Computed values

crystal & symmetry & system & functional & remark & surface energy [J/m²] \\
\hline
MnFeNi & P3m1 & (11$\bar{2}$0)-oriented surface, 3.6 Å slab & SevenNet-l3i5 (machine-learned potential) & - & 2.2 \\
VPdNi & Imm2 & (110) surface, 10.8 Å film & PBEsol & doubtful: it includes the strain energy of another functional's geometry & 2.4 \\
Pb$_5$Se$_2$Te$_3$ & C2/m & (0 1 0)-oriented surface, 9.5 Å slab & SevenNet-0 (machine-learned potential) & - & 0.2 \\
galena (PbS) & Fm$\bar{3}$m & (0 0 1)-oriented surface, 17.7 Å slab & PBEsol & - & 0.2 \\
NiFe & C2/m & (100) surface, 12.4 Å film & SevenNet-0 (machine-learned potential) & - & 1.8 \\
RuO$_2$ & P4$_2$/mnm & (0 0 1)-oriented surface, 6.2 Å slab & PBE & doubtful: it includes the strain energy of another functional's geometry & 1.7 \\
Na$_2$CdSnS$_4$ & I$\bar{4}$2m & (0 0 1)-oriented surface, 16.4 Å slab & r2SCAN & doubtful: it includes the strain energy of another functional's geometry & 0.8 \\
GaAlO$_3$ & R$\bar{3}$ & (10$\bar{1}$1)-oriented surface, 16.3 Å slab & PBE & - & 1.6 \\
TiSiO$_4$ & Cmmm & (1 0 0)-oriented surface, 9.4 Å slab & PBEsol & doubtful: it includes the strain energy of another functional's geometry & 0.9 \\
CoNiSi$_2$ & Pmm2 & (1 1 0)-oriented surface, 4.4 Å slab & PET-OMat-S (machine-learned potential) & - & 1.2 \\
YInAl2N4 & R3m & (11-20) surface, 6.3 Å film & PBEsol & - & 1.7 \\
pyrite-type PdSe$_2$ & - & (0 0 1)-oriented surface, 9.4 Å slab & PBE & - & 0.2 \\